Computed values

Within vdW-DF3-opt2, CsSCN (cesium thiocyanate) [Pnma, #62] is found to have a formation energy of -0.52 eV/atom. As measured, it has a formation enthalpy of -50 kcal/mol (298 K, thiocyanate).
Within BLYP, Heusler Ru$_{2}$MnGe is found to have a formation energy of -0.13 eV/atom.
Within HSEsol, Li$_{2}$WO$_{3}$(TeO$_{3}$) [P2$_{1}$/c, #14] is found to have a formation energy of -1.92 eV/atom.
Within revPBE, Bi12TiO20 [I23] is found to have a formation energy of -1.24 eV/atom.